A Ba-on-Al substitution in Al4AsSb3 in No. 215 (ordered alloy) was studied in hybrid DFT (HSE06) (remark: not checked against measurements), where its zero-phonon line (ZPL) for electron capture at q = 0 equals 0.89 eV, its reorganization energy for electron capture by the q = 0 defect equals 0.17 eV, its mean phonon energy of the q → q − 1 electron-capture transition with q = 0 equals 22 meV, its classical ΔEb for nonradiative electron capture at charge 0 equals 0.75 eV, its Eem (radiative e⁻ capture, initial charge 0) equals 0.72 eV and its emission linewidth at 300 K for electron capture by the 0 charge state equals 0.23 eV.
Pt on Zn's site in Zn4SeS3 in P-43m (an ordered alloy) was studied in hybrid DFT (HSE06), where its E_ZPL (hole capture, initial charge -1) equals 1.75 eV, its reorganisation energy λ for hole capture by a centre of charge -1 equals 0.65 eV, its ⟨ħω⟩ (h⁺ capture, initial q = -1) equals 18 meV, its lower-bound Huang-Rhys factor for capture of a hole by the defect with charge -1 equals 36.5, its classical hole capture barrier (q = -1) equals 0.47 eV and its luminescence band maximum for radiative capture of a hole by the defect with charge -1 equals 1.10 eV.